PBE run on BiSbS3, sheet (remark: doubtful) finished: electron affinity = 5.23 eV
HSEsol run on GeSb2Se4, 2D sheet, -1% uniaxial strain in its plane, at right angles to a shortest lattice vector (remark: doubtful) finished: electron affinity = 4.76 eV
HSE03 run on CrGeTe3, 2D sheet, on the lattice of CrSiTe3 finished: electron affinity = 4.25 eV
HSE06@PBE run on Sb4S3SeTe2, 2D sheet (remark: doubtful) finished: electron affinity = 4.26 eV
HSE06 run on GeSc2Se4, 2D sheet (remark: doubtful) finished: electron affinity = 4.68 eV
HSE03 run on Sb2Te3, 2D sheet, +6% biaxial strain in its plane finished: electron affinity = 5.12 eV
PBE run on MnCl2, 2D sheet, on the lattice of MgCl2 finished: electron affinity = 4.59 eV
HSE06@PBE run on GaSe, 2D sheet, +1.2% biaxial strain in its plane finished: electron affinity = 3.55 eV